Crystal; Symmetry; Case; Functional; Isotropic ¹¹B hyperfine coupling a [MHz]; Axial ¹¹B hyperfine coupling b (A∥ = a + 2b) [MHz]; Quadrupole coupling eQVzz/h of ¹¹B [MHz]; Net spin on the atom (in its Voronoi cell) [electrons]
BN; F-43m; Mg on B's site next to a vacancy of N, charge -1, spin 1/2, about Cs symmetry, nucleus: B with 4 N at 1.56 Å, 2.46 Å from the atom with the most spin; DD-PBE0 on HSE06 geometries; 13.3; 1.31; -0.09; 0.013